First-principles data

formula & symmetry & case & functional & remark & result \\
\hline
InAsS$_{3}$ & - & Ti$_\text{As}$ in a sheet, substitution level 1/4 & PBEsol+SOC & - & net spin moment of the cell 1 μB; largest spin moment on one atom 0.627 μB; largest orbital moment on one atom, in size 0.016 μB \\
SnV$_{2}$ZrSe$_{8}$ & P2/m & Hf$_\text{V}$ (site 1 of 2), substitution level 1/4 & HSE06+D3(BJ) & - & net spin moment of the cell 3.456 μB; largest spin moment on one atom 1.884 μB \\
Sn$_{4}$Si$_{4}$C$_{5}$Ge$_{3}$ & P1 & Fe$_\text{Si}$ (site 2 of 4), substitution level 1/8 & r2SCAN meta-GGA & doubtful & net spin moment of the cell 2.353 μB \\
Rh9Co2Zn & P4/mmm & neutral O interstitial, 48-atom cell & r2SCAN meta-GGA & doubtful & net spin moment of the cell 32.12 μB \\
cotunnite-type CaF$_{2}$ & - & neutral H$_\text{i}$, supercell of 24 atoms & AK13 & - & net spin moment of the cell 1 μB; largest spin moment on one atom 0.435 μB \\
Cu$_{2}$AgPS$_{4}$ & Pmn2$_{1}$ & Zr$_\text{Ag}$, substitution level 1/4 & TASK & - & net spin moment of the cell 0.995 μB; largest spin moment on one atom 0.438 μB \\
AlGd$_{3}$MgS$_{7}$ & P6$_{3}$ & neutral Va$_\text{S}$ (site 1 of 3), supercell of 24 atoms & DFT (PBEsol) & - & net spin moment of the cell 42 μB; largest spin moment on one atom 6.924 μB \\
GeGa$_{2}$O$_{4}$ & Ama2 & Sn$_\text{Ga}$, substitution level 1/12 & r2SCAN meta-GGA & - & net spin moment of the cell 1 μB; largest spin moment on one atom 0.211 μB \\
orthorhombic CuGeO3 & Pmma & As substituting for Ge, 1 in 8 & r2SCAN+rVV10 & not the ground state & net spin moment of the cell 7 μB; largest spin moment on one atom 0.679 μB \\
ZnVF5 & C2/c & O substituting for F (site 1 of 3), 5% O & r2SCAN+D3(BJ)-ATM & - & net spin moment of the cell 7 μB; largest spin moment on one atom 1.629 μB \\
WC-type ZrTe & - & Mn$_\text{Zr}$, substitution level 1/18 & HSE06 hybrid DFT & - & net spin moment of the cell 4.244 μB; largest spin moment on one atom 4.498 μB \\
perovskite CrGdO$_{3}$ & - & Cl$_\text{O}$ (4-fold site), substitution level 1/24 & r2SCAN meta-GGA & not the ground state & net spin moment of the cell 81 μB; largest spin moment on one atom 6.941 μB \\